compound; case; method; remark; result
a-Si3N4 with 4.3 NH2/nm² and 4.3 NH/nm²; "etch step (*N)SiF3 + HF(g) + H2O(g) → *NH + H2O(g) + SiF4(g) (HF breaking the last Si-N back bond, with H2O as the proton's relay; once the site has reacted with 2 HF; the site also has a dative bond to *NH2), at the Si that starts bonded to F at 1.61, F at 1.61, F at 1.63, N at 1.72 and N at 2.15 Å, whose 1.72 Å bond breaks, 1.16 nm² cell"; r2SCAN+rVV10; "not checked against measurements; its edge-sharing tetrahedra may be unusually reactive; one patch of a glass that a learned potential made; one site of one small amorphous model; the surface is metastable, as it has a lower form"; "ΣE(isolated products) − ΣE(isolated reactants) -0.49 eV; energy of the adsorbed products relative to the separated reactants -1.96 eV; ΔE_des for removal of both gas-phase products 1.47 eV"
the reaction H2* → 2 H* on Ru(0001) precovered with 2.5 acac per nm²; 1.59 nm² cell, acac: acetylacetonate; rev-vdW-DF2; not checked against measurements; energy of reaction with all species adsorbed separately -0.78 eV
the reaction WCl6* + SiH3* → WCl5* + SiH3Cl* on W(110); -; RPBE//rev-vdW-DF2; this method puts whole depositions too far uphill; energy of reaction with all species adsorbed separately -2.66 eV
splitting of an adsorbed O2 molecule into 2 O adatoms on O-precovered Rh(111), initial O coverage 6.0 nm⁻²; 1.01 nm² cell; RPBE//rev-vdW-DF2; not checked against measurements; energy of reaction with all species adsorbed separately -1.77 eV
bare RuAl(110); etch step Cl2(g) → 2 Cl (each on 1 Al and 2 Ru) (Cl2 breaking its Cl-Cl bond), 1.00 nm² cell; rev-vdW-DF2//r2SCAN+rVV10; "not checked against measurements; its electronic state is in doubt; r2SCAN+rVV10's magnetism here may be an artefact"; ΔE_rxn (separated reactants → product) -4.41 eV
surface reaction CH3CCHCCH2_ads → CH3CCHCCH_ads + H_ads on CoAl(110), Al/Co termination; -; RPBE//rev-vdW-DF2; not checked against measurements; energy of reaction with all species adsorbed separately -0.60 eV
Mo(OH)Cl4* + H* → MoCl4* + H2O* step on the (111) surface of Mo; -; optB88-vdW//rev-vdW-DF2; this method puts whole depositions too far uphill; energy of reaction with all species adsorbed separately 1.11 eV
the reaction CH2NH* → CH2* + NH* on Al/Ir-terminated IrAl(110); -; r2SCAN+rVV10//rev-vdW-DF2; not checked against measurements; energy of reaction with all species adsorbed separately 0.05 eV
bare TiN(100); "reaction toluidine → C7H8N* + H* (by N-H scission, with the H going to the surface's N; toluidine = p-toluidine), 1.16 nm² cell"; r2SCAN+rVV10; not checked against measurements; adsorbed-product state energy with respect to the isolated reactants -0.82 eV
otherwise H-terminated Si(001)-(2×1); "reaction SiHCl(g) → SiHCl* (addition to dangling bonds; the Si atom bridges the two sites) at the two atoms of one dimer (bare Ge and bare Ge), 2.36 nm² cell"; r2SCAN+rVV10; "not checked against measurements; other bonds change too"; reaction energy ΔE, separated reactants → product -2.13 eV
Hf2Si2O5N2 (amorphous); reaction Hf-N + NH3 → Hf-NH2 + H-N of one molecule with one Hf-N bond, at one 2.06 Å bond picked for a low transition state, with the attacked Hf bonded to 3 O and 2 N, and the leaving N to 4 Hf at angles of 94°, 103° and 136° to the bond; r2SCAN on r2SCAN+rVV10 geometries; "the same calculation in r2SCAN+rVV10 missed its lab check on reaction energies; a learned potential made the glass; other bonds change too; the search is unsure in glasses with a metal; the attacked bond doesn't fully break"; ΔE_r with respect to the isolated gas molecule and the empty glass host (exothermic if < 0) -0.39 eV
the reaction ScHCl2* + H* → ScCl2* + H2* on Al/Sc-terminated Al3Sc(111); -; RPBE//rev-vdW-DF2; this method puts whole depositions too far uphill; energy of reaction with all species adsorbed separately 0.36 eV
OH-terminated amorphous Ta2O5 (4.7 OH nm⁻²); reaction O-H* + HfCl4 → O-HfCl3* + HCl (first ligand exchange), 1.27 nm² cell; HSE06-D3(BJ)//r2SCAN+rVV10; "not checked against measurements; one patch of a glass that a learned potential made; other bonds change too"; "final-state energy with the by-product desorbed, referenced to the isolated reactants -1.58 eV; energy change on desorption of the product molecule (adsorbed → gas) 0.46 eV"
reaction N2H4* → 2 NH2* on Ir(111) precovered with 1.9 (MeCp) per nm²; 1.61 nm² cell; RPBE//rev-vdW-DF2; not checked against measurements; energy of reaction with all species adsorbed separately -0.82 eV
clean Si(001)-2×1, strained by −3.0% in its plane; "reaction C (second layer) + Si (top layer) → C (top layer) + Si (second layer) (direct exchange between the top two layers; the two bonded atoms swap places directly, with no adatom or vacancy to help), 2.22 nm² cell"; r2SCAN+rVV10; "not checked against measurements; a bare dimer is flat rather than buckled in some state"; "energy of the products relative to the reactants -0.14 eV; E_rxn to the product, at the best site located -0.30 eV"
amorphous SiO2 surface with an OH density of 4.1 nm⁻²; reaction O-H* + TaCl5 → O-TaCl4* + HCl, 1.45 nm² cell; rev-vdW-DF2//r2SCAN+rVV10; "not checked against measurements; one patch of a glass that a learned potential made; the slab has a lower form"; "adsorbed-product state energy with respect to the isolated reactants -0.92 eV; ΔE_r for non-interacting reactants going to non-interacting products -0.73 eV; energy cost of desorbing the volatile by-product 0.19 eV"